Simulation summary

At the r²SCAN level, 2H-VTe2 (in the unit cell of MoTe2) shows a magnetic moment per atom of 0.34 μB/atom.